compound & space group & theory & result & expt. \\
\hline
Cs2KPd3F12 & C2, no. 5 & HSE06 hybrid DFT & max. abs. magnetic moment per Pd atom (within atomic spheres) 0.62 Bohr magnetons; max. abs. magnetic moment per F atom (within atomic spheres) 0.12 Bohr magnetons & - \\
TlMgInBr6 & P312, no. 149 & r2SCAN+rVV10 & E_hull 30 meV/atom; atomization energy per atom 2.95 eV/atom; mass per unit volume 4.64 g/cm3; formation energy per atom including spin-orbit coupling -1.186 eV/atom & - \\
NaInPaBr6 & P-31c & r2SCAN+rVV10 & average QTAIM charge of Na 0.88 e; average QTAIM charge of In 0.79 e; average QTAIM charge of Pa 2.32 e; average QTAIM charge of Br -0.66 e & - \\
PdSiSb & P21/c, no. 14 & r2SCAN meta-GGA & imaginary part of the dielectric constant due to interband transitions at 3 eV 26; imaginary part of the dielectric constant due to interband transitions at 5 eV 8.1 & - \\
YAuSnSeS2 & Cmcm, no. 63 & r2SCAN + spin-orbit coupling & SOC-induced valence-band spin splitting 0.00 meV; k-linear spin-splitting coefficient of the valence band 0.00 eV Å; CB spin splitting 0.00 meV; conduction band spin splitting parameter α_c 0.00 eV Å & - \\
ScRuRhGe & F-43m & r2SCAN meta-GGA & ΔE_f -0.81 eV/atom & - \\
LaCuH4 & P21/m, no. 11 & r2SCAN meta-GGA & avg. Bader vol. (La) 20.3 Å³; avg. Bader vol. (Cu) 12.4 Å³; avg. Bader vol. (H) 6.8 Å³ & - \\
Pt5Zn4Ga & P4/mmm & r2SCAN meta-GGA & avg. Bader vol. (Pt) 18.3 Å³; avg. Bader vol. (Zn) 10.3 Å³; avg. Bader vol. (Ga) 10.2 Å³ & - \\
BaSbAs & Amm2 & r2SCAN+rVV10 & N(E_F) 0.28 per eV per atom & - \\
Ca2IrSi3 & Fmmm, no. 69 & r2SCAN meta-GGA & mean imaginary part of the interband dielectric function from 800 to 2500 nm 29 & - \\
K3MnCr2Se6 & C2/m, no. 12 & r2SCAN meta-GGA & number of 4p electrons per selenium atom in filled states 4.9; E_F-referenced center of mass of the occupied Se 4p partial DOS -2.78 eV & - \\
Sr2IrIn & Amm2 & r2SCAN meta-GGA & CIE L* 76; a* value -2; color parameter b* 0.00; chroma in the CIE L*a*b* colour space 2 & - \\
RaUAs2 & R-3m, no. 166 & r2SCAN+rVV10 & calculated E_CBM − E_VBM in the gapped spin channel 0.70 eV & - \\
AuInTe2 & Pccm, no. 49 & r2SCAN+rVV10 & calculated lowest direct energy gap with spin–orbit effects 0.91 eV & - \\
Ba2Sn3Ge2 & C2/m, no. 12 & r2SCAN meta-GGA & mean imaginary part of the interband dielectric function from 800 to 2500 nm 24 & - \\
Ca2ZnGe3 & P63/mmc, no. 194 & r2SCAN meta-GGA & modulus of rigidity (G) 37.4 GPa; modulus of elasticity 91.7 GPa; Poisson ratio (ν) 0.23; mass per unit volume 4.52 g/cm3; bulk modulus under hydrostatic loading 53.1 GPa; Ranganathan–Ostoja-Starzewski anisotropy index 0.32 & - \\
LaYIn & P63/mmc, no. 194 & r2SCAN meta-GGA & ρλ along the worst axis 24.1 ×10⁻¹⁶ Ω m²; degree of spin polarization of the current 39 % & - \\
BaMg2In2 & P4/nmm, no. 129 & r2SCAN meta-GGA & Fermi-level DOS projected onto Ba 5d orbitals (per eV per Ba atom) 0.70; Fermi-level DOS projected onto In 5s orbitals (per eV per In atom) 0.045; Fermi-level DOS projected onto In 5p orbitals (per eV per In atom) 0.82 & - \\
AuSnSe4 & C2/m, no. 12 & r2SCAN+rVV10 & CIE L* 80; a* value 0.00; color parameter b* 7; chroma in the CIE L*a*b* colour space 7 & - \\
K2CeTeO6 & Fm-3m & r2SCAN meta-GGA & energy difference between the first and second conduction bands 0.11 eV; hole effective mass 2.0 m_0; valence band DOS mass 8.5 m_0; N_v at 300 K 6.2e+20 cm⁻³; energy offset between the first and second valence bands 0.00 eV & - \\
AlSb & - & HSE06 hybrid DFT & calculated energy band gap 1.76 eV & band gap 1.58 eV (zincblende, 300 K) \\
MnTiN2 & I41/amd, no. 141 & r2SCAN meta-GGA & modulus of rigidity (G) 141 GPa; modulus of elasticity 347 GPa; Poisson ratio (ν) 0.24; mass per unit volume 5.68 g/cm3; bulk modulus under hydrostatic loading 210 GPa; Ranganathan–Ostoja-Starzewski anisotropy index 0.46 & - \\
CaMgAu & Pnma, no. 62 & r2SCAN meta-GGA & C11 79.2 GPa; C12 44.5 GPa; C13 34.8 GPa; C22 75.3 GPa; C23 47.1 GPa; C33 79.4 GPa & - \\
BaFeMo2O8 & C2/m, no. 12 & r2SCAN+U & V_zz(Ba) -20.2 ×10²¹ V/m²; η of the EFG at Ba 0.03; absolute value of the nuclear quadrupole coupling constant of barium 115 MHz; highest ν_NQR(Ba) 57.5 MHz; V_zz(Fe) 19.9 ×10²¹ V/m²; η of the EFG at Fe 0.33 & - \\
Ti4CuAu & P4/mmm, no. 123 & r2SCAN meta-GGA & CIE L* 82; a* value -4; color parameter b* 3; chroma in the CIE L*a*b* colour space 5 & - \\
NaTcBr5 & C2/c, no. 15 & r2SCAN+rVV10 & splitting between the top valence band and the next same-spin band 0.18 eV & - \\
Th7Co3 & P63mc, no. 186 & r2SCAN meta-GGA & avg. Bader vol. (Th) 27.5 Å³; avg. Bader vol. (Co) 20.1 Å³ & - \\
CaBi2HfO6 & R3, no. 146 & r2SCAN shifted to the HSE06 gap & E_onset (direct absorption, α = 1/μm) 4.37 eV; calculated optical absorption onset relative to E_g 0.08 eV; E_onset (direct absorption, α = 10/μm) 4.42 eV; direct absorption coefficient at 589 nm 0.00 per μm; ideal solar cell efficiency for a 0.5 μm thick absorber with direct absorption only 0.0 % & - \\
Ti12NbSn3 & Pmmm, no. 47 & r2SCAN meta-GGA & total magnetic moment per atom 0.34 μ_B/atom & - \\
SrCa3Pd & Pm-3m & r2SCAN meta-GGA & reflectance dip wavelength 400 nm; R_min at the reflectivity dip 32 % & - \\
Cs2Rb3AtO6 & C2/m, no. 12 & r2SCAN meta-GGA & electron density-of-states effective mass 0.74 m_0; effective density of states in the conduction band at 300 K 1.6e+19 cm⁻³; energy difference between the first and second conduction bands 2.92 eV; hole effective mass 8.7 m_0; valence band DOS mass 17 m_0; N_v at 300 K 1.7e+21 cm⁻³ & - \\
Hg4CdTeSe4 & I-4m2, no. 119 & r2SCAN+rVV10 & avg. Bader vol. (Hg) 27.9 Å³; avg. Bader vol. (Cd) 22.4 Å³; avg. Bader vol. (Te) 38.0 Å³; avg. Bader vol. (Se) 31.9 Å³ & - \\